First-principles data

r²SCAN ΔSCF gives an In atom (neighbours O at 2.11, 2.13, 2.19, 2.41 and 2.41 Å; H at 1.92 Å; nearest metal Ga at 2.97 Å; 1.92 Å from the defect) at an O vacancy holding two H (charge 0; as two H on metals; the missing O was bonded to 2 In and 2 Zn; nearest metals Zn at 2.1 Å, In at 2.2 Å, Zn at 2.6 Å, In at 3.2 Å and Ga at 3.4 Å) in low-density amorphous InGaZnO4 (5.24 g/cm³) (remark: not checked against measurements; a learned potential made the glass; includes a lasting rearrangement of the glass) a ΔEB(In 3d) with respect to the pristine-film In average of 0.52 eV.
r²SCAN ΔSCF predicts that an In atom (with a share of the trapped electrons; neighbours O at 2.15, 2.23, 2.24, 2.36 and 2.36 Å; nearest metal In at 2.85 Å; 3.03 Å from the defect) at interstitial H (charge -1; as a hydroxyl; nearest metals In at 2.2 Å, In at 2.4 Å, In at 2.5 Å, In at 3.0 Å and In at 3.4 Å) in amorphous-phase In2O3 (remark: not checked against measurements; a learned potential made the glass; it may ionize in a larger cell; metals trap two of the electrons, and in HSE06 such forms are almost never as stable as charge +1; without the cell's charged background, about 0.2 eV higher per unit of positive charge) has a ΔEB(In 3d) with respect to the pristine-film In average of -0.11 eV.